Calculated properties

| formula | space group | case | method | remark | max. stable charge state q [e] |
|---|---|---|---|---|---|
| HfZrO₄ | #2 | chromium replacing zirconium (CrZr), chemically ordered alloy | DD-RSH-CAM | a charge may not be stable; this method missed its lab check | 2 |
| zinc-blende BN | - | cobalt replacing boron (CoB) | DD-RSH-CAM | a charge may not be stable; this method missed its lab check | 2 |
| 4H-SiC | #186 | gadolinium replacing carbon (GdC), substitutional site 2a, coordination number 4 with Si ligands, mean bond length at the site 1.89 Å | DFT-HSE06 | a further charge may be stable; a charge may not be stable; not checked against measurements | 5 |
| monoclinic Ga₂O₃ | - | potassium replacing gallium (KGa), 4i lattice site, nearest-neighbour shell of 6 O atoms, mean separation 2.00 Å | DD-RSH-CAM | a further charge may be stable | 0.00 |